Simulation summary

formula & system & theory & remark & result \\
\hline
amorphous InGaZnO4 & Ga atom (with a share of the trapped electrons; neighbours O at 1.88, 1.89 and 1.90 Å; nearest metal Ga at 2.60 Å; 1.56 Å from the defect) at an O vacancy (charge 0; the missing O was bonded to 2 Ga and 1 Zn; nearest metals Ga at 1.6 Å, Ga at 1.6 Å, Zn at 2.0 Å, Zn at 3.8 Å and In at 3.8 Å) & r²SCAN & such values missed their lab check; a learned potential made the glass & nuclear quadrupole coupling constant C_Q of ⁷¹Ga 13.3 MHz; EFG asymmetry parameter η 0.29 \\
amorphous 1:2:1 indium-gallium-zinc oxide & Ga atom (bonded to 5 O at 1.85 to 2.05 Å), pristine, quenched model 4 & LAK on r²SCAN geometries & such values missed their lab check; a learned potential made the glass & nuclear quadrupole coupling constant C_Q of ⁷¹Ga 16.6 MHz \\
amorphous 1:3:2 indium-gallium-zinc oxide & Ga atom (bonded to 4 O at 1.81 to 1.87 Å), pristine, quenched model 2 & r²SCAN with semicore states & such values missed their lab check; a learned potential made the glass & nuclear quadrupole coupling constant C_Q of ⁷¹Ga 15.6 MHz \\
amorphous form of Ga$_2$O$_3$ & Ga atom (bonded to 4 O; 3.86 Å from the defect) at an O vacancy (charge 0; the missing O was bonded to 3 Ga; nearest metals Ga at 1.1 Å, Ga at 1.7 Å, Ga at 2.6 Å, Ga at 3.1 Å and Ga at 3.5 Å) & HSE06 on r²SCAN geometries & such values missed their lab check; a learned potential made the glass & nuclear quadrupole coupling constant C_Q of ⁷¹Ga -13.9 MHz \\
non-crystalline In-Ga oxide of metal composition In:Ga = 1:5 & Ga atom (bonded to 4 O; 2.77 Å from the defect) at interstitial H (charge +1; as a hydroxyl; nearest metals Ga at 2.5 Å, Ga at 2.5 Å, Ga at 2.7 Å, Ga at 2.8 Å and Ga at 3.1 Å) & LAK on r²SCAN geometries & such values missed their lab check; a learned potential made the glass & nuclear quadrupole coupling constant C_Q of ⁷¹Ga -14.3 MHz \\
amorphous 1:1:4 indium-gallium-zinc oxide & Ga atom (bonded to 4 O; 3.80 Å from the defect) at interstitial H (charge -1; as a hydroxyl; nearest metals Zn at 2.5 Å, Zn at 2.6 Å, In at 2.7 Å, In at 2.8 Å and Zn at 2.9 Å) & HSE06 on r²SCAN geometries & such values missed their lab check; a learned potential made the glass; it may ionize in a larger cell; metals trap two of the electrons, and in HSE06 such forms are almost never as stable as charge +1 & nuclear quadrupole coupling constant C_Q of ⁷¹Ga 15.5 MHz \\
non-crystalline Ga-Zn oxide of metal composition Ga:Zn = 2:1 & Ga atom (bonded to 4 O; 2.01 Å from the defect) at an O vacancy (charge +2; the missing O was bonded to 3 Ga; nearest metals Ga at 2.0 Å, Ga at 2.2 Å, Ga at 2.4 Å, Zn at 3.1 Å and Ga at 3.1 Å) & HSE06 on r²SCAN geometries & such values missed their lab check; a learned potential made the glass; the sign means little, as η is near 1 & nuclear quadrupole coupling constant C_Q of ⁷¹Ga -13.4 MHz \\
amorphous 4:2:3 indium-gallium-zinc oxide & Ga atom (bonded to 4 O; 3.29 Å from the defect) at an O vacancy holding one H (charge +1; as H on metal; the missing O was bonded to 3 In and 1 Zn; nearest metals In at 2.1 Å, In at 2.3 Å, Zn at 2.3 Å, In at 2.4 Å and Zn at 3.2 Å) & HSE06 on r²SCAN geometries & such values missed their lab check; a learned potential made the glass & nuclear quadrupole coupling constant C_Q of ⁷¹Ga 17.0 MHz \\
non-crystalline In-Ga oxide of metal composition In:Ga = 1:1 & Ga atom (bonded to 4 O; 2.34 Å from the defect) at interstitial H (charge -1; as H on metal; nearest metals In at 1.8 Å, Ga at 2.3 Å, Ga at 2.9 Å, In at 3.0 Å and Ga at 3.2 Å) & HSE06 on r²SCAN geometries & such values missed their lab check; a learned potential made the glass; usually not the lowest form at this charge & nuclear quadrupole coupling constant C_Q of ⁷¹Ga -25.7 MHz \\
amorphous 3:1:2 indium-gallium-zinc oxide & Ga atom (bonded to 4 O; 3.76 Å from the defect) at an O vacancy holding one H (charge +1; as H on metal; the missing O was bonded to 4 In; nearest metals In at 2.0 Å, In at 2.3 Å, In at 2.4 Å, In at 2.4 Å and In at 3.4 Å) & HSE06 on r²SCAN geometries & such values missed their lab check; a learned potential made the glass; the structure isn't a minimum in HSE06; includes a lasting rearrangement of the glass & nuclear quadrupole coupling constant C_Q of ⁷¹Ga -18.3 MHz \\
non-crystalline In-Ga oxide of metal composition In:Ga = 1:2 & Ga atom (bonded to 6 O; 3.97 Å from the defect) at interstitial H (charge -1; as H on metal; nearest metals In at 1.8 Å, Ga at 2.1 Å, Ga at 3.1 Å, Ga at 3.4 Å and Ga at 3.7 Å) & LAK on r²SCAN geometries & such values missed their lab check; a learned potential made the glass; usually not the lowest form at this charge & nuclear quadrupole coupling constant C_Q of ⁷¹Ga 13.3 MHz \\
amorphous 5:1:6 indium-gallium-zinc oxide & Ga atom (bonded to 4 O at 1.85 to 1.88 Å), pristine, quenched model 3 & HSE06 on r²SCAN geometries & such values missed their lab check; a learned potential made the glass & nuclear quadrupole coupling constant C_Q of ⁷¹Ga -11.4 MHz \\